{"compound": "YNi4Sb2", "space_group": "P42/mnm", "system": "(100) surface, 11.1 Å film", "method": "PBEsol", "remark": "doubtful: the cells may differ in a second way, such as a distortion that only some of them made, so their differences needn't come from the stated change", "E_vac − E_F [eV]": 4.04}
{"compound": "(001) Ni4CuSe8 surface", "space_group": "F-43m", "system": "14.8 Å thin film", "method": "PBEsol", "E_vac − E_F [eV]": 5.22}
{"compound": "(110) Y3Au2Ga surface", "space_group": "P4/mmm", "system": "10.0 Å thin film", "method": "r2SCAN+SOC", "E_vac − E_F [eV]": 3.48}
{"compound": "(110) Mg2ScPd surface", "space_group": "F-43m", "system": "9.4 Å thin film", "method": "HSE06", "E_vac − E_F [eV]": 3.47}